formula, system, functional, remark, result
"fluorinated m-ZrO2(-111), F areal density 18.0 × 10¹⁴ cm⁻²", "ligand transfer F* + SnCl4 → Cl* + SnFCl3, which hands Cl to a top Zr atom (originally bonded to 5 F and 3 O), cell area 1.33 nm²", r2SCAN+rVV10, "this method missed its lab check on barriers; a higher saddle may lie on the way; the saddle may be that of another motion; the starting site has a lower form; the surface is metastable, as it has a lower form", activation barrier relative to the adsorbed state 0.57 eV; ΔE_TS (relative to the separated reactants) 0.01 eV; backward barrier from the adsorbed product state 0.07 eV
(001)-oriented SnF4 surface, "ligand transfer F* + BCl3 → Cl* + BFCl2, which hands Cl to a top Sn atom (originally bonded to 6 F; already with 2 Cl in place of as many F), cell area 1.65 nm²", ωB97M-V//r2SCAN+rVV10, r2SCAN+rVV10 missed its lab check on barriers, activation barrier relative to the adsorbed state 0.58 eV; ΔE_TS (relative to the separated reactants) 0.26 eV; backward barrier from the adsorbed product state 0.08 eV
clean GaAs(110) surface, "etch step NF3(g) → F (on 1 Ga) + NF2 (on 1 As) (NF3 breaking its N-F bond), in-plane cell area of 1.35 nm²", HSE06-D3(BJ)//r2SCAN+rVV10, not checked against measurements, activation barrier relative to the adsorbed reactants 0.37 eV; ΔE_TS vs. isolated reactants 0.17 eV; reverse barrier 2.12 eV; largest energy rise from any state to a later one on the reaction profile (overall barrier) 0.37 eV
bare Pt(111), "reaction WF5* → WF4* + F* (further dissociation; following WF6 → WF5* + F*; the grafted W is bonded to one Pt of the surface), 1.07 nm² cell", r2SCAN+rVV10, not checked against measurements; its electronic state is in doubt, activation energy 0.81 eV; reverse barrier 0.08 eV
α-cristobalite SiO2(101) with 4.9 single silanols per nm², "etch step (*O)SiF(CH3)2 + HF(g) → *OH + SiF2(CH3)2(g) (HF breaking the last Si-O back bond), 1.63 nm² cell", RPBE//r2SCAN+rVV10, r2SCAN+rVV10 missed its lab check on barriers, activation barrier relative to the adsorbed reactants 1.15 eV; ΔE_TS vs. isolated reactants 0.93 eV; backward barrier from the surface-bound products 1.21 eV
(100) face of β-ZrF4, "ligand transfer F* + SiBr4 → Br* + SiFBr3, which hands Br to a top Zr atom (originally bonded to 6 F), cell area 1.54 nm²", HSE06-D3(BJ)//r2SCAN+rVV10, r2SCAN+rVV10 missed its lab check on barriers, "activation barrier relative to the adsorbed state 0.84 eV; ΔE_TS (relative to the separated reactants) 0.22 eV; backward barrier from the adsorbed product state 0.91 eV; overall barrier height with desorption, max(E_j − E_i) for state j after state i 0.84 eV"
GeSe with an amorphous structure, "reaction Ge-Se + NH3 → Ge-NH2 + H-Se of one molecule with one Ge-Se bond, for the bond with the lowest-energy transition state found", rev-vdW-DF2 on r2SCAN+rVV10 geometries, "barely checked against measurements; a learned potential made the glass; probably about 0.2 eV too low, to judge by coupled cluster on molecules", activation barrier ΔE‡ referenced to the molecule's most stable precursor state at the bond 1.36 eV
"hydroxylated β-Ga2O3 substrate, (010) face, OH site density 5.8 nm^-2 (terminal) and 5.8 nm^-2 (bridging)", "reaction O-H* + O-Ga(OH)2* → (O)2Ga(OH)* + H2O (condensation; following O-H* + GaMe3 → O-GaMe2* + CH4 and then O-GaMe2* + H2O → O-GaMe(OH)* + CH4 and then O-GaMe(OH)* + H2O → O-Ga(OH)2* + CH4; the grafted Ga is bonded to one O and one OH of the surface), surface supercell of 1.37 nm²", r2SCAN+rVV10, not checked against measurements; a higher saddle may lie on the way; may be largely strain, activation energy 0.45 eV; backward barrier from the adsorbed products 0.04 eV
6-fold site of α-AlF3(01-12), "ligand transfer F* + Sn(acac)2 → acac* + SnF(acac), which hands acac to a top Al atom (originally bonded to 6 F), cell area 1.92 nm²", rev-vdW-DF2//r2SCAN+rVV10, r2SCAN+rVV10 missed its lab check on barriers; a lower path may exist; the saddle may be that of another motion, activation barrier from an intermediate 1.11 eV; ΔE_TS (relative to the separated reactants) -0.95 eV; backward barrier from the adsorbed product state 2.35 eV
amorphous Si3N4 with 4.3 NH2 and 4.3 NH per nm², "etch step (*N)3SiF + HF(g) → (*N)2SiF2 + *NH (HF breaking the Si-N back bond), at the Si that starts bonded to F at 1.61, N at 1.74, N at 1.74 and N at 1.75 Å, whose 1.75 Å bond breaks, 1.16 nm² cell", RPBE//r2SCAN+rVV10, "r2SCAN+rVV10 missed its lab check on barriers; a proton is already shared or passed in the adsorbed state; its edge-sharing tetrahedra may be unusually reactive; one patch of a glass that a learned potential made; one site of one small amorphous model; the surface is metastable, as it has a lower form", activation barrier relative to the adsorbed reactants 2.08 eV
otherwise H-passivated Ge(001)-2×1 surface, "reaction B2H6(g) → BH3* + BH3(g) (dissociative adsorption; one BH3 stays on the B atom) at the two atoms of one dimer (bare Ge and bare B), surface supercell of 2.56 nm²", r2SCAN+rVV10, this method missed its lab check on barriers; a higher saddle may lie on the way; no saddle was found, ΔE‡ (from the start of the path) 0.61 eV
"Ge(111), with one H on each top Ge atom", "etch step (*Ge)GeI3 → *GeI + GeI2(g) (GeI2 leaving; once the site has reacted with 2 HI), 1.25 nm² cell", HSE06-D3(BJ)//r2SCAN+rVV10, r2SCAN+rVV10 missed its lab check on barriers; the saddle may be that of another motion, "activation energy 0.66 eV; energy barrier of the back reaction from an intermediate 0.46 eV; overall barrier height with desorption, max(E_j − E_i) for state j after state i 1.09 eV"
Si(100)-(2×1):H (one H per dimer atom), "reaction Si-H* + SiH(NMe2)3 → Si-NMe2* + SiH2(NMe2)2 (ligand's swap with surface hydrogen), simulation cell of area 1.18 nm²", r2SCAN+rVV10, not checked against measurements, "energy barrier relative to the adsorbed reactants 1.21 eV; ΔE_TS (vs. separated reactants) 0.64 eV; backward activation energy from the adsorbed product complex 0.85 eV; overall kinetic barrier (largest E_later − E_earlier over all pairs of states, counting desorption) 1.21 eV"
bare GaP(110), "etch step *PH2 + *PH → *P + PH3(g) (PH3 forming from PH2 and a neighbouring PH; once the site has reacted with 3 HBr), 1.25 nm² cell", r2SCAN+rVV10, not checked against measurements; the initial surface may have a lower form, activation energy 2.04 eV
Zr2Al2O7 with an amorphous structure, "reaction Zr-O + NH3 → Zr-NH2 + H-O of one molecule with one Zr-O bond, scissile Zr–O bond of 2.03 Å, picked for low TS and product energy, attacked Zr bound to 7 O, leaving O bound to 1 Al and 2 Zr at angles of 104° and 129° to the bond", r2SCAN on r2SCAN+rVV10 geometries, "barely checked against measurements; a learned potential made the glass; other bonds change too; probably about 0.2 eV too low, to judge by coupled cluster on molecules; the search is unsure in glasses with a metal; includes the molecule's move from another atom, where it may react more easily; the attacked bond doesn't fully break", activation barrier ΔE‡ referenced to the molecule's most stable precursor state at the bond 1.41 eV
otherwise H-terminated diamond (111) surface, "reaction H(g) + NH2* → NH* + H2(g) (abstraction by a radical) at a surface C atom, with an H-terminated C neighbour, 0.88 nm² supercell", RPBE//r2SCAN+rVV10, r2SCAN+rVV10 missed its lab check on barriers, activation barrier relative to the adsorbed state 0.21 eV; energy of the transition state above the separated reactants 0.28 eV; backward barrier from the adsorbed products 0.67 eV; overall kinetic barrier for reaction and desorption (largest cumulative climb between any state and a later one) 0.28 eV
otherwise H-covered Ge(001)-2×1, "reaction SiH2Cl2(g) → SiH2Cl* + Cl* (dissociative adsorption; SiH2Cl goes to the Ge atom and Cl to the Sn atom) at neighbouring atoms of two dimers in one row (bare Ge and bare Sn), 2.56 nm² cell", HSE06-D3(BJ)//r2SCAN+rVV10 with a ωB97M-V cluster correction, r2SCAN+rVV10 missed its lab check on barriers, "activation barrier relative to the adsorbed state 0.63 eV; energy of the transition state above the separated reactants -0.05 eV; reverse barrier 1.79 eV; maximum uphill energy along the reaction pathway, from any state to any later one 0.63 eV"
"hydroxylated (001) surface of anatase TiO2, bearing 4.7 terminal OH groups per square nanometre", "reaction O-H* + SiH2Cl2 → O-SiH2Cl* + HCl (first ligand exchange), surface supercell of 1.28 nm²", ωB97M-V//r2SCAN+rVV10, r2SCAN+rVV10 missed its lab check on barriers; a more strongly bound state lies off this path; other bonds change too; the saddle covers only part of the step, activation barrier relative to the adsorbed state 0.51 eV
"fluorinated α-Al2O3(0001), with 15.3 F per nm²", "ligand transfer F* + Zn(C2H5)2 → C2H5* + ZnF(C2H5), which hands C2H5 to a top Al atom (originally bonded to 3 O and 3 F), 1.37 nm² cell", ωB97M-V//r2SCAN+rVV10, r2SCAN+rVV10 missed its lab check on barriers, "activation barrier relative to the adsorbed state 1.65 eV; ΔE_TS (relative to the separated reactants) 1.21 eV; backward barrier from the adsorbed product state 0.33 eV; overall barrier height with desorption, max(E_j − E_i) for state j after state i 2.34 eV"
Ru(10-10) with 6.5 Cl per nm² on its terrace, "etch step *RuO3 + *Cl → RuO3Cl(g) (the Ru is an adatom, and takes Cl from the terrace), 0.92 nm² cell", r2SCAN+rVV10, not checked against measurements; a higher saddle may lie on the way; r2SCAN+rVV10's magnetism here may be an artefact, activation energy 0.37 eV; backward barrier from the adsorbed product state 0.99 eV
"hydroxylated wurtzite-structure ZnO(10-10) slab with 3.0 on-top OH, 3.0 bridging OH and 3.0 H2O per nm²", "reaction O-H* + ZnEt2 → O-ZnEt* + C2H6 (first ligand exchange), surface supercell of 1.34 nm²", RPBE//r2SCAN+rVV10, r2SCAN+rVV10 missed its lab check on barriers, activation barrier relative to the adsorbed state 0.57 eV; energy of the transition state above the separated reactants 1.14 eV; backward barrier from the adsorbed products 1.68 eV; overall kinetic barrier for reaction and desorption (largest cumulative climb between any state and a later one) 1.14 eV
bare InAs(110), "etch step (*AsF)(*F)2InF → the surface without it + InF3(g) (InF3 leaving; once the site has reacted with 3 F2), 1.57 nm² cell", r2SCAN+rVV10, not checked against measurements; it's only for a move to another site; the saddle covers only part of the step; the saddle may be that of another motion, "activation energy 0.29 eV; backward barrier from the adsorbed product state 0.29 eV; overall barrier height with desorption, max(E_j − E_i) for state j after state i 2.23 eV"
clean InP(110), "etch step SF4(g) → 2 F (each on 1 In) + SF2 (on 1 P) (SF4 breaking its S-F bond), cell area 1.47 nm²", r2SCAN+rVV10, not checked against measurements; the saddle may be that of another motion, ΔE‡ relative to the initial state 0.09 eV; ΔE_TS (relative to the separated reactants) -0.78 eV; reverse barrier 0.82 eV
clean α-MoO3(010), "ligand transfer O* + POCl3 → O-POCl2* + Cl*, which hands Cl to a top Mo atom (originally bonded to 6 O), cell area 1.29 nm²", ωB97M-V//r2SCAN+rVV10, not checked against measurements; the slab may be too thin, "activation barrier relative to the adsorbed state 2.47 eV; ΔE_TS (relative to the separated reactants) 1.92 eV; reverse barrier 1.53 eV; effective activation energy E_a,eff (largest uphill climb from any state to a later one) 2.47 eV"